Computed values

Task: estimate the transition-state theory on r2SCAN+rVV10 (no better than guessing on published processes) result for the initial uptake of (2,4-dimethylpentadienyl)(ethylcyclopentadienyl)ruthenium after the inhibitor acetylacetone (enol) (100 Pa; a layer with a one-molecule gap in each cell wherever it stays) on clean TiN(100) vs. amorphous Si₃N₄ (4.3 NH₂/nm², 4.3 NH/nm²) (precursor pressure at the surface 10 Pa) (remark: this method missed its lab check on sticking probabilities; first steps on ideal surfaces, not a film's selectivity; one patch of a glass that a learned potential made; the slab has a lower form; this approach missed its lab check on selectivity; uptake on Si3N4 may be too low; uptake on TiN(100) may be too low).
Answer: log₁₀ of the uptake-rate ratio of TiN(100) to Si₃N₄ at 250 °C -33.3 and log₁₀ of the uptake-rate ratio of TiN(100) to Si₃N₄ at 350 °C -29.0